Computed values

We ran r²SCAN on Ti3Pt4Sb4 [I-42m, No. 121] (at T = 600 K) and found that its lattice thermal conductivity is 6.1 W/(m K), its isotopically pure lattice thermal conductivity is 6.1 W/(m K), its lattice thermal conductivity in 100 nm grains is 3.5 W/(m K), its lattice thermal diffusivity is 3.2 mm²/s, its isochoric heat capacity is 1.91 MJ/(m³ K) and its heat capacity weighted anharmonic linewidth percent of frequency is 0.98.

We ran r²SCAN on argutite (GeO2) (at T = 600 K) and found that its frequency below which heat is carried (50%) is 142 cm-1 and its frequency below which heat is carried (90%) is 354 cm-1.

We ran r2SCAN+U and HSE06 on MgCo2Mn2O8 [Imm2, No. 44] and found that its largest shear thickness coupling k2 is 1.0 %, its largest clamped film e31f is 0.31 C/m² and its largest harvesting figure is 0.93 GPa.

When LiReO2F4 [P-421m] is calculated with r2SCAN+rVV10, the volume is 11.8 Å³ per atom.

When ordered ZnGe0.5Si0.5P2 [I-4, No. 82] is calculated with r²SCAN, the isochoric specific heat at 298 K is 0.479 J/(g K).

When KVOF3 [Pnma, No. 62] (at T = 300 K) is calculated with r2SCAN+U, the median free path (heat carriers) is 5.9 nm, the median speed (heat carriers) is 2.4 km/s and the median lifetime (heat carriers) is 2.4 ps.

We ran HSE06 + spin-orbit coupling on hole transport in Sr2CaBN3 [P4/mmm, No. 123] and found that its Seebeck coefficient at 300 K (doping 1e+18 per cm³) is 598 μV/K, its Seebeck coefficient at 300 K (doping 1e+19 per cm³) is 400 μV/K, its Seebeck coefficient at 300 K (doping 1e+20 per cm³) is 207 μV/K and its Seebeck coefficient at 300 K (doping 1e+21 per cm³) is 43 μV/K.

When ErCuW2O8 [P-1, No. 2] is calculated with r²SCAN, the highest polar longitudinal frequency is 915 cm-1.